Simulation summary

Crystal & Space group & System & Method & Result \\
\hline
ordered Cu₃Ta₀.₅Nb₀.₅Se₄ & P4̄m2 & temperature: 300 & DFT-r2SCAN & lattice thermal conductivity in its best direction at 300 K by the Boltzmann equation in r2SCAN 5.24 W/(m K); mean lattice thermal conductivity with one isotope of each element at 300 K by the Boltzmann equation in r2SCAN 5.21 W/(m K); share of the heat-carrying phonons' scattering that is by four-phonon collisions at 300 K by the Boltzmann equation in r2SCAN 8.6 %; free path beyond which half of the heat is carried at 300 K by the Boltzmann equation in r2SCAN 150.0 nm; lattice thermal conductivity along a at 300 K by the Boltzmann equation in r2SCAN 5.24 W/(m K); lattice thermal conductivity along b at 300 K by the Boltzmann equation in r2SCAN 5.24 W/(m K) \\
delafossite silver gallium oxide & R3̄m & - & DFT-r2SCAN & lattice thermal conductivity in its best direction at 300 K by the Boltzmann equation in r2SCAN 29.02 W/(m K); share of the lattice thermal conductivity in r2SCAN at 300 K that is left in grains of 50 nm 52 % \\
ordered Mg₀.₈Zn₀.₂Te & R3m & - & r2SCAN+rVV10 & lattice thermal conductivity in its best direction at 300 K by the Boltzmann equation in r2SCAN 9.09 W/(m K) \\
MgBe₂Te₃ (magnesium beryllium telluride) & Cc & - & DFT-r2SCAN & lattice thermal conductivity in its best direction at 300 K by the Boltzmann equation in r2SCAN 16.05 W/(m K) \\
HgGa4As4Se & R3m & - & DFT-r2SCAN & lattice thermal conductivity in its best direction at 300 K by the Boltzmann equation in r2SCAN 5.64 W/(m K) \\
KLa2NbO6 & C2/m & - & DFT-r2SCAN & lattice thermal conductivity in its best direction at 300 K by the Boltzmann equation in r2SCAN 4.59 W/(m K) \\
Cu₂BeGeS₄ & I4̄2m & - & DFT-r2SCAN & lattice thermal conductivity in its best direction at 300 K by the Boltzmann equation in r2SCAN 9.48 W/(m K); rise in the lattice thermal conductivity in r2SCAN at 300 K with one isotope of each element 1.48 % \\
CuAlSiSe₄ & I4̄ & temperature: 300 & DFT-r2SCAN & lattice thermal conductivity in its best direction at 300 K by the Boltzmann equation in r2SCAN 7.21 W/(m K); mean lattice thermal conductivity with one isotope of each element at 300 K by the Boltzmann equation in r2SCAN 6.14 W/(m K); share of the heat-carrying phonons' scattering that is by four-phonon collisions at 300 K by the Boltzmann equation in r2SCAN 8.9 %; free path beyond which half of the heat is carried at 300 K by the Boltzmann equation in r2SCAN 123.9 nm; lattice thermal conductivity along a at 300 K by the Boltzmann equation in r2SCAN 5.46 W/(m K); lattice thermal conductivity along b at 300 K by the Boltzmann equation in r2SCAN 5.46 W/(m K) \\
Ag₂MgGeS₄ & P4̄2m & - & DFT-r2SCAN & lattice thermal conductivity in its best direction at 300 K by the Boltzmann equation in r2SCAN 1.36 W/(m K) \\
rhombohedral lanthanum gallate & - & - & DFT-r2SCAN & lattice thermal conductivity in its best direction at 300 K by the Boltzmann equation in r2SCAN 3.96 W/(m K) \\
ZrSnO₄ (zirconium tin oxide) & Cmmm & - & DFT-r2SCAN & lattice thermal conductivity in its best direction at 300 K by the Boltzmann equation in r2SCAN 39.20 W/(m K); rise in the lattice thermal conductivity in r2SCAN at 300 K with one isotope of each element 2.85 % \\
MgHfN2 & R-3m & temperature: 300 & r2SCAN+rVV10 & lattice thermal conductivity in its best direction at 300 K by the Boltzmann equation in r2SCAN 23.37 W/(m K); mean lattice thermal conductivity with one isotope of each element at 300 K by the Boltzmann equation in r2SCAN 20.42 W/(m K); share of the heat-carrying phonons' scattering that is by four-phonon collisions at 300 K by the Boltzmann equation in r2SCAN 6.0 %; free path beyond which half of the heat is carried at 300 K by the Boltzmann equation in r2SCAN 45.9 nm; lattice thermal conductivity along a at 300 K by the Boltzmann equation in r2SCAN 23.37 W/(m K); lattice thermal conductivity along b at 300 K by the Boltzmann equation in r2SCAN 23.37 W/(m K) \\
TlY₃O₆ (thallium yttrium oxide) & R3̄ & - & DFT-r2SCAN & lattice thermal conductivity in its best direction at 300 K by the Boltzmann equation in r2SCAN 7.26 W/(m K) \\
LiTaTeO₆ & R3 & - & DFT-r2SCAN & lattice thermal conductivity in its best direction at 300 K by the Boltzmann equation in r2SCAN 17.11 W/(m K) \\
Zn₆VO₄(PO₄)₃ & P1 & temperature: 300 & DFT-r2SCAN & lattice thermal conductivity in its best direction at 300 K by the Boltzmann equation in r2SCAN 1.21 W/(m K); mean lattice thermal conductivity with one isotope of each element at 300 K by the Boltzmann equation in r2SCAN 0.98 W/(m K); share of the heat-carrying phonons' scattering that is by four-phonon collisions at 300 K by the Boltzmann equation in r2SCAN 20.5 %; free path beyond which half of the heat is carried at 300 K by the Boltzmann equation in r2SCAN 4.2 nm; lattice thermal conductivity along a at 300 K by the Boltzmann equation in r2SCAN 0.95 W/(m K); lattice thermal conductivity along b at 300 K by the Boltzmann equation in r2SCAN 0.77 W/(m K) \\
PKU-5 (Al4B6O15) & - & - & DFT-r2SCAN & lattice thermal conductivity in its best direction at 300 K by the Boltzmann equation in r2SCAN 24.16 W/(m K) \\